Q: What does DFT-r2SCAN give for La2PtCu3As4 (P-4m2)?
A: The volume-normalized absorption cross section of a small nanosphere in water (400–700 nm) is 15 μm²/μm³ and the volume-normalized absorption cross section of a small nanosphere in water (700–1350 nm) is 5.8 μm²/μm³.

Q: What does DFT-r2SCAN give for Lu2RhIr (Fm-3m)?
A: The volume-normalized absorption cross section of a small nanosphere in water (400–700 nm) is 28 μm²/μm³ and the volume-normalized absorption cross section of a small nanosphere in water (700–1350 nm) is 4.2 μm²/μm³.